- the gas-phase dissociative ionization e⁻ + SiCl2(OiPr) → SiCl2⁺ + OiPr + 2 e⁻: CCSD(T)//ωB97X-D3(BJ) (remark: not checked against measurements) thermochemical threshold at 0 K 12.80 eV
- the gas-phase dissociative electron attachment e⁻ + SiMe3(SH) → SiMe2(SH)⁻ + CH3: B2GP-PLYP-D3(BJ)//ωB97X-D3(BJ) (remark: not checked against measurements) thermochemical threshold at 0 K 2.46 eV
- the gas-phase ion-pair formation e⁻ + MoCp → Mo⁺ + Cp⁻ + e⁻: ωB97M-V//ωB97X-D3(BJ) (remark: not checked against measurements) thermochemical threshold at 0 K 7.51 eV
- gas-phase ion-pair formation e⁻ + nBuSH → CH3CH2CH2CHSH⁺ + H⁻ + e⁻, parent molecule: 1-butanethiol: r²SCAN-D4//ωB97X-D3(BJ) (remark: not checked against measurements) thermochemical threshold at 0 K 9.82 eV
- the gas-phase dissociative electron attachment e⁻ + ReS3 → ReS2⁻ + S: CCSD(T)//ωB97X-D3(BJ) (remark: not checked against measurements; some of this molecule's thresholds have a large triples correction) thermochemical threshold at 0 K 2.33 eV
- gas-phase DEA reaction SiCl2BrI + e⁻ → SiCl2Br + I⁻: ωB97M-V//ωB97X-D3(BJ) (remark: not checked against measurements) thermochemical threshold at 0 K 0.10 eV
- gas-phase ion-pair formation e⁻ + ZrMeCl → ZrCl⁺ + CH3⁻ + e⁻: ωB97M-V//ωB97X-D3(BJ) (remark: not checked against measurements; a ground state's spin is unsure) thermochemical threshold at 0 K 9.59 eV
- process RhOCl(g) + e⁻ → RhO(g) + Cl⁺(g) + 2e⁻: r²SCAN-D4//ωB97X-D3(BJ) (remark: not checked against measurements) thermochemical threshold at 0 K 16.51 eV
- the gas-phase dissociative electron attachment e⁻ + SeHMe → SeMe⁻ + H: r²SCAN-D4//ωB97X-D3(BJ) (remark: not checked against measurements) thermochemical threshold at 0 K 1.46 eV
- the gas-phase dissociative electron attachment e⁻ + iPrCpH → C5H5 (SMILES [C]1=CC=CC1) + iPr⁻, parent molecule: 1-isopropylcyclopentadiene: PBE0-D3(BJ)//ωB97X-D3(BJ) (remark: not checked against measurements) thermochemical threshold at 0 K 4.71 eV
- gas-phase dissociative ionization e⁻ + GeMe3(dmae) → GeMe3 + dmae⁺ (rearranged) + 2 e⁻, dmae: 2-dimethylaminoethoxo: ωB97M-V//ωB97X-D3(BJ) (remark: not checked against measurements) thermochemical threshold at 0 K 8.86 eV
- gas-phase dissociative electron attachment e⁻ + ZnMe(OtBu) → ZnMe + OtBu⁻: ωB97M-V//ωB97X-D3(BJ) (remark: not checked against measurements) thermochemical threshold at 0 K 2.05 eV